Calculations on a single gas-phase pair of neutral Ba and Hg atoms (spin treatment: unrestricted, state: lowest found) with scalar-relativistic r²SCAN yield a Nα − Nβ at R = 2.6 Å of 2, a Nα − Nβ at R = 2.8 Å of 2 and a Nα − Nβ at R = 3 Å of 2. Calculations on a single gas-phase pair of neutral Mg and Fe atoms (spin treatment: unrestricted, state: lowest found) with scalar-relativistic PBE0 (remark: unlike r2SCAN's) yield a Nα − Nβ at R = 1 Å of 0.00. With scalar-relativistic r²SCAN, we obtain for a single gas-phase pair of neutral Co and Pt atoms (spin treatment: unrestricted, state: lowest found) a Nα − Nβ at R = 0.35 Å of 1, a Nα − Nβ at R = 0.4 Å of 1, a Nα − Nβ at R = 0.45 Å of 1, a Nα − Nβ at R = 0.5 Å of 1, a Nα − Nβ at R = 0.7 Å of 3 and a Nα − Nβ at R = 0.8 Å of 3. Calculations on a single gas-phase pair of neutral Ge and Ta atoms (spin treatment: unrestricted, state: lowest found) with scalar-relativistic PBE0 (remark: unlike r2SCAN's) yield a Nα − Nβ at R = 2 Å of 1. With scalar-relativistic r²SCAN, we obtain for a single gas-phase pair of neutral Br and Pd atoms (spin treatment: unrestricted, state: lowest found) (remark: spin-contaminated, so the true ground state's may differ) a Nα − Nβ at R = 0.35 Å of 1. With scalar-relativistic r²SCAN, we obtain for a single gas-phase pair of neutral P and Cr atoms (spin treatment: unrestricted, state: lowest found) a Nα − Nβ at R = 0.5 Å of 1, a Nα − Nβ at R = 0.8 Å of 3, a Nα − Nβ at R = 0.9 Å of 3, a Nα − Nβ at R = 1 Å of 1, a Nα − Nβ at R = 1.1 Å of 3 and a Nα − Nβ at R = 1.2 Å of 3. With scalar-relativistic ωB97M-V, we obtain for an isolated pair of neutral Mg and Y atoms (lowest electronic state found, spin-unrestricted) (remark: unlike r2SCAN's) a Nα − Nβ at R = 2.8 Å of 1. Calculations on a single gas-phase pair of neutral Cd and Ba atoms (spin treatment: unrestricted, state: lowest found) with scalar-relativistic ωB97M-V (remark: unlike r2SCAN's) yield a Nα − Nβ at R = 0.6 Å of 2, a Nα − Nβ at R = 3 Å of 0.00 and a Nα − Nβ at R = 3.25 Å of 0.00. Calculations on an isolated pair of neutral N and Ta atoms (lowest electronic state found, spin-unrestricted) with scalar-relativistic MP2 (remark: unlike r2SCAN's) yield a Nα − Nβ at R = 0.5 Å of 0.00 and a Nα − Nβ at R = 1.2 Å of 0.00. Calculations on a single gas-phase pair of neutral B and Te atoms (spin treatment: unrestricted, state: lowest found) with scalar-relativistic r²SCAN yield a Nα − Nβ at R = 1 Å of 1, a Nα − Nβ at R = 1.1 Å of 1, a Nα − Nβ at R = 1.2 Å of 1, a Nα − Nβ at R = 1.3 Å of 1, a Nα − Nβ at R = 1.4 Å of 1 and a Nα − Nβ at R = 1.5 Å of 1. Calculations on a single gas-phase pair of neutral Tl atoms (spin treatment: unrestricted, state: lowest found) with scalar-relativistic r²SCAN yield a Nα − Nβ at R = 0.45 Å of 0.00, a Nα − Nβ at R = 0.5 Å of 0.00, a Nα − Nβ at R = 0.7 Å of 0.00, a Nα − Nβ at R = 0.8 Å of 0.00, a Nα − Nβ at R = 0.9 Å of 0.00 and a Nα − Nβ at R = 1 Å of 0.00. Calculations on a single gas-phase pair of neutral C and Se atoms (spin treatment: unrestricted, state: lowest found) with scalar-relativistic r²SCAN yield a Nα − Nβ at R = 0.9 Å of 0.00, a Nα − Nβ at R = 1 Å of 0.00, a Nα − Nβ at R = 1.1 Å of 0.00, a Nα − Nβ at R = 1.2 Å of 0.00, a Nα − Nβ at R = 1.3 Å of 0.00 and a Nα − Nβ at R = 1.4 Å of 0.00. With scalar-relativistic LDA, we obtain for a single gas-phase pair of neutral Sr and Hf atoms (spin treatment: unrestricted, state: lowest found) (remark: unlike r2SCAN's) a Nα − Nβ at R = 1.2 Å of 0.00, a Nα − Nβ at R = 2 Å of 0.00 and a Nα − Nβ at R = 2.2 Å of 0.00. With scalar-relativistic LDA, we obtain for an isolated pair of neutral Se and Zr atoms (lowest electronic state found, spin-unrestricted) (remark: unlike r2SCAN's) a Nα − Nβ at R = 2.2 Å of 0.00. With scalar-relativistic ωB97M-V, we obtain for a single gas-phase pair of neutral H and La atoms (spin treatment: unrestricted, state: lowest found) (remark: unlike r2SCAN's) a Nα − Nβ at R = 0.125 Å of 0.00, a Nα − Nβ at R = 1.4 Å of 0.00, a Nα − Nβ at R = 1.5 Å of 0.00 and a Nα − Nβ at R = 1.6 Å of 0.00. Calculations on a single gas-phase pair of neutral Co and Mo atoms (spin treatment: unrestricted, state: lowest found) with scalar-relativistic r²SCAN (remark: spin-contaminated, so the true ground state's may differ) yield a Nα − Nβ at R = 2 Å of 3. Calculations on an isolated pair of neutral Li and Bi atoms (lowest electronic state found, spin-unrestricted) with scalar-relativistic r²SCAN yield a Nα − Nβ at R = 0.4 Å of 0.00, a Nα − Nβ at R = 0.45 Å of 0.00, a Nα − Nβ at R = 0.5 Å of 0.00, a Nα − Nβ at R = 0.6 Å of 0.00, a Nα − Nβ at R = 0.7 Å of 0.00 and a Nα − Nβ at R = 0.8 Å of 0.00. Calculations on a single gas-phase pair of neutral Mo and Ta atoms (spin treatment: unrestricted, state: lowest found) with scalar-relativistic r²SCAN yield a Nα − Nβ at R = 1.4 Å of 1, a Nα − Nβ at R = 1.5 Å of 1, a Nα − Nβ at R = 1.6 Å of 1 and a Nα − Nβ at R = 1.8 Å of 1. With scalar-relativistic r²SCAN, we obtain for a single gas-phase pair of neutral Y and Mo atoms (spin treatment: unrestricted, state: lowest found) a Nα − Nβ at R = 0.8 Å of 1, a Nα − Nβ at R = 0.9 Å of 1, a Nα − Nβ at R = 1 Å of 1, a Nα − Nβ at R = 1.1 Å of 1, a Nα − Nβ at R = 1.2 Å of 1 and a Nα − Nβ at R = 1.3 Å of 1. Calculations on a single gas-phase pair of neutral Ar and Hf atoms (spin treatment: unrestricted, state: lowest found) with scalar-relativistic r²SCAN (remark: spin-contaminated, so the true ground state's may differ) yield a Nα − Nβ at R = 2.2 Å of 2 and a Nα − Nβ at R = 2.4 Å of 2. With scalar-relativistic MP2, we obtain for a single gas-phase pair of neutral C and O atoms (spin treatment: unrestricted, state: lowest found) (remark: unlike r2SCAN's) a Nα − Nβ at R = 0.25 Å of 0.00 and a Nα − Nβ at R = 0.3 Å of 0.00. With scalar-relativistic PBE0, we obtain for an isolated pair of neutral Mo and Ru atoms (lowest electronic state found, spin-unrestricted) (remark: unlike r2SCAN's) a Nα − Nβ at R = 0.45 Å of 2, a Nα − Nβ at R = 0.5 Å of 2 and a Nα − Nβ at R = 1.1 Å of 2. Calculations on a single gas-phase pair of neutral K and Co atoms (spin treatment: unrestricted, state: lowest found) with scalar-relativistic r²SCAN yield a Nα − Nβ at R = 1.8 Å of 2, a Nα − Nβ at R = 2 Å of 2, a Nα − Nβ at R = 2.2 Å of 2 and a Nα − Nβ at R = 2.4 Å of 2. Calculations on a single gas-phase pair of neutral Mn and Co atoms (spin treatment: unrestricted, state: lowest found) with scalar-relativistic MP2 (remark: less sure, as one determinant describes the pair poorly; unlike r2SCAN's) yield a Nα − Nβ at R = 1.4 Å of 0.00, a Nα − Nβ at R = 1.5 Å of 2, a Nα − Nβ at R = 1.6 Å of 2 and a Nα − Nβ at R = 1.8 Å of 4. Calculations on a single gas-phase pair of neutral O and Tc atoms (spin treatment: unrestricted, state: lowest found) with scalar-relativistic ωB97M-V (remark: unlike r2SCAN's) yield a Nα − Nβ at R = 0.15 Å of 1 and a Nα − Nβ at R = 1.5 Å of 1. With scalar-relativistic MP2, we obtain for a single gas-phase pair of neutral In and Cs atoms (spin treatment: unrestricted, state: lowest found) (remark: unlike r2SCAN's) a Nα − Nβ at R = 0.6 Å of 2. With scalar-relativistic r²SCAN, we obtain for a single gas-phase pair of neutral B and Rh atoms (spin treatment: unrestricted, state: lowest found) (remark: spin-contaminated, so the true ground state's may differ) a Nα − Nβ at R = 0.7 Å of 0.00 and a Nα − Nβ at R = 0.8 Å of 0.00. Calculations on a single gas-phase pair of neutral H and Ru atoms (spin treatment: unrestricted, state: lowest found) with scalar-relativistic r²SCAN yield a Nα − Nβ at R = 0.05 Å of 3, a Nα − Nβ at R = 0.07 Å of 3, a Nα − Nβ at R = 0.1 Å of 3, a Nα − Nβ at R = 0.125 Å of 3, a Nα − Nβ at R = 0.15 Å of 3 and a Nα − Nβ at R = 0.2 Å of 3. Calculations on a single gas-phase pair of neutral Co and W atoms (spin treatment: unrestricted, state: lowest found) with scalar-relativistic MP2 (remark: unlike r2SCAN's) yield a Nα − Nβ at R = 1.5 Å of 1. Calculations on an isolated pair of neutral F and I atoms (lowest electronic state found, spin-unrestricted) with scalar-relativistic LDA (remark: unlike r2SCAN's) yield a Nα − Nβ at R = 0.2 Å of 0.00. With scalar-relativistic r²SCAN, we obtain for a single gas-phase pair of neutral Li atoms (spin treatment: unrestricted, state: lowest found) a Nα − Nβ at R = 2 Å of 0.00 and a Nα − Nβ at R = 2.2 Å of 0.00. Calculations on a single gas-phase pair of neutral C and Na atoms (spin treatment: unrestricted, state: lowest found) with scalar-relativistic r²SCAN yield a Nα − Nβ at R = 0.7 Å of 3, a Nα − Nβ at R = 0.8 Å of 1, a Nα − Nβ at R = 0.9 Å of 1, a Nα − Nβ at R = 1 Å of 1, a Nα − Nβ at R = 1.1 Å of 1 and a Nα − Nβ at R = 1.2 Å of 1.